Calculated properties

- ZrTiSi2 [Pmn21]: MACE-MPA-0 (machine-learned potential) bulk modulus 147 GPa